When TlInCr2O8 [P-3m1] is calculated with DFT-r2SCAN, the chromium electric field gradient (Vzz) is -0.62 ×10²¹ V/m², the electric field gradient asymmetry η at the chromium nucleus is 0.00, the absolute value of the nuclear quadrupole coupling constant of chromium is 2.23 MHz and the max. NQR freq. (Cr) is 1.12 MHz.

When Cs4OsO6 [R-3c] is calculated with DFT-r2SCAN, the ab-plane effective electron mass is 4.5 m₀ and the electron effective mass along the c axis is 2.5 m₀.